Calculated properties

| crystal | space group | case | method | surface energy γ [J m-2] |
|---|---|---|---|---|
| Nb2Cr2CN | P4mm | (1 1 0)-oriented surface, film 4.3 angstroms in thickness | PET-OMat-S (machine-learned potential) | 1.72 |